Ni2WSi (No. 156) / DFT (r2SCAN) / enthalpy of formation: -0.2 eV per atom